First-principles data

formula & symmetry & theory & result \\
\hline
K₂CN₂ (potassium cyanamide) & C2/m & r2SCAN meta-GGA & ΔE_hull 0.0 meV atom⁻¹; cohesive energy (E_coh) 4.38 eV atom⁻¹; density 2.19 g/cm³ \\
Zr₂AlSi & Amm2 & r2SCAN meta-GGA & interband ε_2 at 3 eV 14; interband ε_2 at 5 eV 9.1 \\
Cs3PmNb2O8 & P-3m1 & r2SCAN meta-GGA & energy separation ΔE to the next valence band 0.00 eV \\
Mg3Pd20Si6 & Fm-3m & r2SCAN meta-GGA & average net Bader charge per Mg atom 1.62 e; average net Bader charge per Pd atom -0.54 e; average net Bader charge per Si atom 0.98 e \\